{"formula": "hexagonal VBaO3", "sg": "P6_3/mmc", "case": "double counting: following, bands: r2scan, kelvin: 600, wavelength: 5000", "xc": "r2SCAN+DMFT at 600 K with no U on the anions, paramagnetic, from the conductivity under 0.5 eV", "effective plasma frequency ωp from the DMFT optical spectral weight below 0.5 eV [eV]": 2.43}
{"formula": "monoclinic TaHf3Sc8N12", "sg": "C2/m", "case": "double counting: following, bands: r2scan, kelvin: 600, wavelength: 633", "xc": "r2SCAN+DMFT at 600 K with no U on the anions, paramagnetic, from the conductivity under 0.5 eV", "effective plasma frequency ωp from the DMFT optical spectral weight below 0.5 eV [eV]": 5.88}
{"formula": "Ni10Ge2SbO16", "sg": "R-3m", "case": "double counting: following, bands: r2scan, kelvin: 600, wavelength: 5000", "xc": "r2SCAN+DMFT at 600 K with no U on the anions, paramagnetic, from the conductivity under 0.5 eV", "effective plasma frequency ωp from the DMFT optical spectral weight below 0.5 eV [eV]": 1.98}
{"formula": "MgHf3Co4Sb4", "sg": "P-43m", "case": "double counting: fixed, bands: r2scan, kelvin: 600, wavelength: 5000", "xc": "r2SCAN+DMFT at 600 K with no U on the anions and a fixed double counting, paramagnetic, from the conductivity under 0.5 eV", "effective plasma frequency ωp from the DMFT optical spectral weight below 0.5 eV [eV]": 2.72}